Simulation summary

bare a-HfO2 modified by 2:1 F-for-O replacement (0.8/nm²), recoil ejection of Hf from the surface, kick along the outward normal to Hf, 5 Hf-O and 1 Hf-F bonds to the surface, 1.08 Å below the highest atom, 1.19 nm² cell at 0 K by DFT-r2SCAN (remark: a learned potential made the glass) => mean length of its Hf-O bonds to the surface (before the kick) 2.11 Å, length of its Hf-F bond to the surface (before the kick) 2.14 Å, Bader charge of the kicked Hf (before the kick) 2.60 e, mean Bader charge of the F bonded to it (before the kick) -0.76 e, mean Bader charge of the O bonded to it (before the kick) -1.27 e